Simulation summary

formula	case	method	remark	harmonic frequency ω [cm⁻¹]
hydroxylated (101) face of α-cristobalite SiO2 with 4.9 OH nm⁻² present as single silanols	band of the bend of OH bonded to Si (the higher in wavenumber of 2 such; one mode per cell) at the reacting site after the step O-SiMe3* + ZnEt2 → O-ZnEt* + SiMe3Et (earlier: SiMe3(NMe2) binds at O-H and loses NMe2 as HNMe2), 1.6 nm² cell	DFT-PBEsol	such values missed their lab check in r2SCAN+rVV10; the product may have lower forms	979